DFT results

MgZnO2 in #26, point defect Ba_Mg, alloy with ordered site occupancies by DD-RSH-CAM -> emission width at 300 K (electron capture at charge +1) 0.65 eV
Mg3CdTe4 in P-43m, Mo on Cd's site, an ordered alloy by DD-RSH-CAM -> emission width at 300 K (electron capture at charge +1) 0.34 eV